Computed values

aqueous Si-O bond cleavage by the HF + H3O⁺ pair in the silylated oxide or low-k film cluster model Si(OH)3-OSi(CH3)3, extra explicit H2O: 3, etchant: 1 mol/L, preassociated, mechanism: associative by LC-ωPBE-D3(BJ)/SMD//B3LYP-D4 (remark: this method missed its lab check; the change with temperature is unreliable) => log10 of the Eyring rate constant per bond (s⁻¹) at 80 °C and 1 M preassociated etchant 1.0
Ge–Ge bond rupture on H₂O attack in aqueous medium (germanium represented by the cluster Ge(OH)2F–GeH3), pure water, 3 explicit water molecules added, via the associative pathway by ωB97M-V/C-PCM//B3LYP-D4 (remark: this method missed its lab check; the change with temperature is unreliable; ωB97M-V's barriers for Ge and SiGe are far above those from measured etch rates) => log10 of the reaction rate per bond in 1/s from the Eyring equation for pure water at 80 °C -12.8, log10 of the reaction rate per bond in 1/s from the Eyring equation for pure water at 160 °C -9.6
wet-etch step in which aqueous H2O2 breaks the Al-O bond of the Al2O3 cluster model AlF2(H2O)-OAl(OH)2(H2O) while keeping its own O-O bond, extra explicit waters: 3, etchant: 1 M, path: new group binds to the metal first by ωB97M-V/C-PCM//B3LYP-D4 (remark: this method missed its lab check; the metal has fewer neighbors than in many solids, so may react far more easily than its film; the metal may hold too few waters; ωB97M-V's barriers on metals are below measured ones; forms with a further bridge, which can be much lower, were left out) => log₁₀(k_TST/s⁻¹) per bond (25 °C, [etchant] = 1 M) 2.7
germanium-silicon bond oxidation by an aqueous etchant of H2O2 plus NH3 in the GeH2(OH)-SiH3 cluster used to model SiGe, 3 more explicit waters, c(etchant) = 1 mol/L, etchant preassembled, oxidation in multiple steps by LC-ωPBE-D3(BJ)/SMD//B3LYP-D4 (remark: this method missed its lab check; the change with temperature is unreliable; ωB97M-V's barriers for Ge and SiGe are far above those from measured etch rates) => log10 of the Eyring rate constant per bond (s⁻¹) at 80 °C and 1 M preassociated etchant -3.6
SiF3-NHSi(OH)3 + H3O⁺ acid hydrolysis reaction in water (Si–N cleavage, silicon nitride cluster model), with 3 extra explicit water molecules and 1 M etchant, via an associative route by LC-ωPBE-D3(BJ)/SMD//B3LYP-D4 (remark: this method missed its lab check; the change with temperature is unreliable; ωB97M-V's Si-N barriers are far below those from measured etch rates) => log₁₀(k_TST/s⁻¹) per bond (80 °C, [etchant] = 1 M) 2.7, log₁₀(k_TST/s⁻¹) per bond (160 °C, [etchant] = 1 M) 2.5
SiF3-CH2SiH3 Si-C bond oxidation by aqueous H2O2, cluster model of SiC or SiCO, 3 extra explicit H2O, [etchant] = 1 M, multistep oxidation pathway by PBE0-D3(BJ)/SMD//B3LYP-D4 (remark: this method missed its lab check; the change with temperature is unreliable) => log₁₀(k_TST/s⁻¹) per bond (80 °C, [etchant] = 1 M) -5.8
Si–N bond cleavage in Si(CH2SiH3)(OH)2-NHSiH3 (SiCN cluster model) by HF with HCl in aqueous solution, extra explicit H2O: 3, etchant: 1 mol/L, preassociated, mechanism: associative by ωB97M-V/C-PCM//B3LYP-D4 (remark: this method missed its lab check; the change with temperature is unreliable; ωB97M-V's Si-N barriers are far below those from measured etch rates) => log10 of the Eyring rate constant per bond (s⁻¹) at 80 °C and 1 M preassociated etchant 8.8
neutral hydrolysis of the Ti–N bond of Ti(OH)3-NHTi(OH)3 (a model cluster for the oxidized titanium nitride surface) in water, +3 explicit H2O, pure H2O, hydrolysis by r2SCAN-D4/SMD//B3LYP-D4 (remark: this method missed its lab check; the change with temperature is unreliable; the metal has fewer neighbors than in many solids, so may react far more easily than its film; the metal may hold too few waters; ωB97M-V's barriers on metals are below measured ones; forms with a further bridge, which can be much lower, were left out) => log10 of the reaction rate per bond in 1/s from the Eyring equation for pure water at 80 °C 11.0, log10 of the reaction rate per bond in 1/s from the Eyring equation for pure water at 160 °C 11.7
the aqueous cleavage of the Si-N bond of Si(OH)3-NHSiH3 (a cluster model of silicon nitride) by OH⁻, 6 further explicit waters, etchant at 1 mol/L, associative path by r2SCAN-D4/SMD//B3LYP-D4 (remark: this method missed its lab check; the change with temperature is unreliable; ωB97M-V's Si-N barriers are far below those from measured etch rates) => log₁₀(k_TST/s⁻¹) per bond (80 °C, [etchant] = 1 M) 3.4
the aqueous cleavage of the Si-C bond of SiF3-CH2NH2 (a cluster model of a low-k film, as made or after a plasma) by HF2⁻, 3 further explicit waters, etchant at 1 mol/L, associative path by PBE0-D3(BJ)/SMD//B3LYP-D4 (remark: this method missed its lab check; the change with temperature is unreliable) => log₁₀(k_TST/s⁻¹) per bond (80 °C, [etchant] = 1 M) -4.5
Si–H bond scission by HF(aq) in the SiH(SiH3)2–H cluster model of Si, with 4 extra explicit water molecules and 1 M etchant, via an associative route by r2SCAN-D4/SMD//B3LYP-D4 (remark: this method missed its lab check; the change with temperature is unreliable) => log₁₀(k_TST/s⁻¹) per bond (80 °C, [etchant] = 1 M) 0.2
oxidation of the Ge–Si bond in the SiGe cluster model GeH(OH)2-SiH3 by H2SO5 in aqueous solution, 3 more explicit waters, c(etchant) = 1 mol/L, etchant preassembled, oxidation in multiple steps by PBE0-D3(BJ)/SMD//B3LYP-D4 (remark: this method missed its lab check; the change with temperature is unreliable; ωB97M-V's barriers for Ge and SiGe are far above those from measured etch rates) => log10 of the Eyring rate constant per bond (s⁻¹) at 80 °C and 1 M preassociated etchant 0.4, log10 of the Eyring rate constant per bond (s⁻¹) at 130 °C and 1 M preassociated etchant 0.7
Sn–O bond cleavage by F⁻ in the tin silicate cluster model Sn(OH)3-OSi(OH)3 in aqueous solution, extra explicit waters: 3, etchant: 1 M, path: new group binds to the metal first by PBE0-D3(BJ)/SMD//B3LYP-D4 (remark: this method missed its lab check; the change with temperature is unreliable; the metal has fewer neighbors than in many solids, so may react far more easily than its film; the metal may hold too few waters; ωB97M-V's barriers on metals are below measured ones; forms with a further bridge, which can be much lower, were left out) => log₁₀(k_TST/s⁻¹) per bond (80 °C, [etchant] = 1 M) 7.0
the aqueous oxidation of the Si-H bond of SiF3-H by ClO⁻, 3 further explicit waters, etchant at 1 mol/L, multistep oxidation by LC-ωPBE-D3(BJ)/SMD//B3LYP-D4 (remark: this method missed its lab check; the change with temperature is unreliable; only the oxidant's O transfer was searched, and its Cl transfer may be much faster) => log₁₀(k_TST/s⁻¹) per bond (80 °C, [etchant] = 1 M) -0.6
cleavage of Si(SiH3)F2-H at the Si-H bond by HF2⁻ in the presence of NH4⁺ in aqueous solution, as a model of silicon, extra explicit H2O: 3, etchant: 1 mol/L, preassociated, mechanism: associative by r2SCAN-D4/SMD//B3LYP-D4 (remark: this method missed its lab check; the change with temperature is unreliable) => log10 of the Eyring rate constant per bond (s⁻¹) at 80 °C and 1 M preassociated etchant 7.1
the aqueous cleavage of the Si-O bond of Si(NH2)2(OH)-OSiH3 (a cluster model of silicon oxynitride) by H3PO4 with H3O⁺, 3 further explicit waters, etchant at 1 mol/L, its parts already together, associative path by PBE0-D3(BJ)/SMD//B3LYP-D4 (remark: this method missed its lab check; the change with temperature is unreliable; probably overstates the barrier, as another protonated group would leave first) => log10 of the Eyring rate constant per bond (s⁻¹) at 80 °C and 1 M preassociated etchant 4.8, log10 of the Eyring rate constant per bond (s⁻¹) at 160 °C and 1 M preassociated etchant 6.1